{"formula": "interface between SiO2 and Si(001)", "case": "Si dangling bond (backed by three Si, a centre of the Pb family) with added H near the interface, at a depth of 1.0 Å in the Si from interface 1", "xc": "hybrid DFT (HSE06)", "remark": "one site in one model; shallow levels aren't counted; a lower structure may be missing", "stable defect charge state q from VBM to CBM of Si [e]": 0.00}